Computed values

Formula	System	Theory	Remark	Result
gas-phase protolysis Ni(dmap)2 + CH3OH → Ni(CH3O)(dmap) + Hdmap	Hdmap: 1-dimethylamino-2-propanol, dmap: 1-dimethylamino-2-propoxide	ωB97X-D3(BJ) (ωB97X-V for some structures)	spin-contaminated	activation entropy ΔS‡ at 298 K and 1 bar for the singlet pathway from isolated reactants -167.4 J/(mol K); ZPE correction to the singlet barrier height measured from the isolated reactants -8.9 kJ mol⁻¹
gas-phase abstraction ScCp2Cl + SiH3 → ScCp2 + SiH3Cl	-	ωB97X-D3(BJ)	-	Δ‡S at 298 K and 1 bar (doublet PES, referenced to separated reactants) -177.3 J/(mol K); vibrational zero-point component of Δ‡H on the doublet PES referenced to the separated reactants 8.5 kJ mol⁻¹